HISS gives hafnium-site rhenium in monoclinic HfO₂ (P2₁/c) (M_tot = 2 μ_B at q = +1, M_tot = 3 μ_B at q = 0) (remark: a lower electronic state was found; the host also self-traps holes; such values missed their lab check) a vertical luminescence energy for valence-band hole capture, initial defect charge 0 of 1.79 eV and an optical ionization energy (vertical) for hole detrapping from charge +1 of 5.15 eV.